Computed values

C5H5CuN4 (Pca21) / r²SCAN+rVV10 / E_form: 0.0 eV per atom
SrHgNiF6 (P-31c) / r²SCAN+U / volume: 16 Å³/atom